Calculated properties

## ZnHgCdMgTe4 (space group C2)
DFT (PBE) results
electron effective mass: 0.07 m0

## Bi2OS2 (space group P4/nmm), sheet, 1 layer
HSE06@PBE results
E_vac − E_CBM: 3.99 eV

## Zn4GeSiO8 (space group I-4), Cu_{i}^{0}, simulation box of 28 atoms
DFT (PBEsol) results
maximum atomic displacement in the host lattice: 1.196 Å

## Sn3SeTe2 (space group P-3m1), (11-20) surface, 4.5 Å film
r2SCAN meta-GGA results
remark: doubtful: it includes the strain energy of another functional's geometry
surface energy σ: 0.17 J/m²

## SiGe (space group P-3m1), (11-20) surface, 7.9 Å film, hydrogen-capped
DFT (PBEsol) results
remark: doubtful: it includes the strain energy of another functional's geometry
surface energy referenced to the bulk and molecular H2: 0.251 J/m²

## (111) Ge surface, H-passivated thin film, t = 13.1 Å
DFT (PBEsol) results
surface energy referenced to the bulk and molecular H2: 0.290 J/m²

## cubic RbBH4 (space group F-43m), (001) surface, 13.9 Å film
r2SCAN meta-GGA results
remark: doubtful: it includes the strain energy of another functional's geometry
surface energy σ: 0.12 J/m²

## Zr3CN (space group R3c), V_{C}^{0}, relative to the pure elements, supercell of 30 atoms
PET-OMAD-S (machine-learned potential) results
formation energy: 1.59 eV

## Mo3WS2Se6 (space group P3m1)
PBE+D3(BJ) results
unit-cell parameter a: 3.244 Å
length of lattice vector c: 25.19 Å

## CaBe2Ge2 (space group P4/nmm), (100) surface, 6.0 Å film
DFT (PBE) results
surface energy σ: 0.93 J/m²

## NiPt5GeSi5 (space group Pm)
DFT (PBE) results
mean atomic volume: 14.6 A^3/atom

## HgCd2BeSe4 (space group Pmm2)
DFT (PBEsol) results
unit-cell parameter a: 4.092 Å
unit cell dimension b: 8.252 Å
length of lattice vector c: 5.936 Å

## (010) Zn2Cd3S2Se3 surface (space group Cm), 8.3 Å slab
DFT (PBE) results
ionization potential: 5.84 eV

## (11-20) Cd4CsP3 surface (space group R-3m), 8.7 Å slab
r²SCAN+D3(BJ)-ATM results
surface energy σ: 0.55 J/m²

## K2MgZnF6 (space group Fm-3m)
DFT-LDA results
remark: doubtful
direction-averaged hole mass mh (harmonic mean): 4.831 m0

## W2MoSi6, (001) film, about 10 Å thick ({100} on the underlying tetragonal axes), with Ta for the outermost W
DFT (PBEsol) results
work function Φ: 5.00 eV

## Cr3Ge2 (space group P-6m2)
LAK results
mean density of states in a window of roughly ±0.4 eV centred on EF: 0.670 states/eV per atom

## (0001) SnO2 surface (space group P3_221), 6.4 Å slab
DFT (PBE) results
surface energy σ: 0.78 J/m²

## LuLa3O6 (space group Cm), V_{La}^{0} (site 3 of 3), simulation box of 30 atoms
DFT-LDA results
total spin moment per cell: 3 Bohr magnetons
highest spin moment of any atom: 0.356 Bohr magnetons

## Ga2TiHfAs2 (space group C2)
r2SCAN meta-GGA results
heat of formation: -0.56 eV per atom

## AgLa3GeS7 (space group P6_3), V_{La}^{0}, simulation box of 24 atoms
DFT (PBE) results
remark: doubtful: the moment doesn't fit the electron count, so bands are partly filled on this k-mesh
total spin moment per cell: 0.807 Bohr magnetons
highest spin moment of any atom: 0.145 Bohr magnetons

## HgCdSTe (space group P3m1)
r2SCAN meta-GGA results
mean atomic volume: 30.3 A^3/atom

## (11-20) AgNaClBr surface (space group R3m), 6.2 Å slab
DFT (PBE) results
E_vac − E_CBM: 3.01 eV

## PdCo3Ni3AgIn4 (space group Pm)
SevenNet-0 (machine-learned potential) results
maximum zone-centre vibrational frequency of the computational cell: 247.6 1/cm